{"compound": "L21 Cu2GdIn", "method": "r²SCAN", "In 5s electron count per atom (filled states)": 1.2, "mean energy of the filled indium 5s states measured from the Fermi level [eV]": -5.96, "In 5p electron count per atom (filled states)": 2.6, "mean energy of the filled indium 5p states measured from the Fermi level [eV]": -2.44}
{"compound": "EuNiSi2", "space_group": "Cmcm", "method": "r²SCAN", "Si 3p electron count per atom (filled states)": 2.8, "mean energy of the filled silicon 3p states measured from the Fermi level [eV]": -3.26}
{"compound": "Ga3Pt2Sr4", "space_group": "C2/m", "method": "r²SCAN", "Pt 5d electron count per atom (filled states)": 9.2, "mean energy of the filled platinum 5d states measured from the Fermi level [eV]": -3.42, "Ga 4s electron count per atom (filled states)": 1.5, "mean energy of the filled gallium 4s states measured from the Fermi level [eV]": -6.15, "Ga 4p electron count per atom (filled states)": 2.6, "mean energy of the filled gallium 4p states measured from the Fermi level [eV]": -2.37}
{"compound": "Sc2GaAl", "space_group": "Pmma", "method": "r²SCAN", "Sc 3d electron count per atom (filled states)": 2.0, "mean energy of the filled scandium 3d states measured from the Fermi level [eV]": -1.96, "Ga 4s electron count per atom (filled states)": 1.2, "mean energy of the filled gallium 4s states measured from the Fermi level [eV]": -6.82, "Ga 4p electron count per atom (filled states)": 2.4, "mean energy of the filled gallium 4p states measured from the Fermi level [eV]": -2.73}
{"compound": "C3Cr4Hf2Zn3", "space_group": "C2/c", "method": "r²SCAN", "Hf 5d electron count per atom (filled states)": 3.1, "mean energy of the filled hafnium 5d states measured from the Fermi level [eV]": -3.03, "Cr 3d electron count per atom (filled states)": 5.1, "mean energy of the filled chromium 3d states measured from the Fermi level [eV]": -2.36, "Zn 3d electron count per atom (filled states)": 9.9, "mean energy of the filled zinc 3d states measured from the Fermi level [eV]": -7.20}
{"compound": "BaGaOSr2", "space_group": "P4/mmm", "method": "r²SCAN+rVV10", "Ba 5p electron count per atom (filled states)": 5.9, "mean energy of the filled barium 5p states measured from the Fermi level [eV]": -13.81, "Ga 4s electron count per atom (filled states)": 1.6, "mean energy of the filled gallium 4s states measured from the Fermi level [eV]": -5.39, "Ga 4p electron count per atom (filled states)": 3.3, "mean energy of the filled gallium 4p states measured from the Fermi level [eV]": -0.82}
{"compound": "InMgN2Zr4", "space_group": "P-6m2", "method": "r²SCAN", "Zr 4d electron count per atom (filled states)": 2.8, "mean energy of the filled zirconium 4d states measured from the Fermi level [eV]": -2.49, "In 5s electron count per atom (filled states)": 1.2, "mean energy of the filled indium 5s states measured from the Fermi level [eV]": -5.65, "In 5p electron count per atom (filled states)": 2.2, "mean energy of the filled indium 5p states measured from the Fermi level [eV]": -2.70}
{"compound": "BaMoO3", "space_group": "Cm", "method": "r²SCAN+U", "Ba 5p electron count per atom (filled states)": 5.9, "occupied Ba 5p band center relative to the valence band maximum [eV]": -12.71, "Mo 4d electron count per atom (filled states)": 3.8, "occupied Mo 4d band center relative to the valence band maximum [eV]": -4.41, "O 2p electron count per atom (filled states)": 5.0, "occupied O 2p band center relative to the valence band maximum [eV]": -4.07}
{"compound": "Ba2GaGe3", "space_group": "Fmmm", "method": "r²SCAN", "Ba 5p electron count per atom (filled states)": 6.0, "mean energy of the filled barium 5p states measured from the Fermi level [eV]": -13.80, "Ga 4s electron count per atom (filled states)": 1.2, "mean energy of the filled gallium 4s states measured from the Fermi level [eV]": -7.07, "Ga 4p electron count per atom (filled states)": 2.5, "mean energy of the filled gallium 4p states measured from the Fermi level [eV]": -3.39}
{"compound": "B4Cr2MnMo3", "space_group": "Amm2", "method": "r²SCAN", "B 2p electron count per atom (filled states)": 2.5, "mean energy of the filled boron 2p states measured from the Fermi level [eV]": -4.62}
{"compound": "BiO10TaW2", "space_group": "Amm2", "method": "r²SCAN", "Bi 6s electron count per atom (filled states)": 1.8, "occupied Bi 6s band center relative to the valence band maximum [eV]": -8.29, "Bi 6p electron count per atom (filled states)": 1.3, "occupied Bi 6p band center relative to the valence band maximum [eV]": -3.59, "Ta 5d electron count per atom (filled states)": 2.3, "occupied Ta 5d band center relative to the valence band maximum [eV]": -4.89}
{"compound": "NiSbS (nickel antimony sulfide)", "space_group": "P21/c", "method": "r²SCAN", "S 3p electron count per atom (filled states)": 4.6, "mean energy of the filled sulfur 3p states measured from the Fermi level [eV]": -4.58}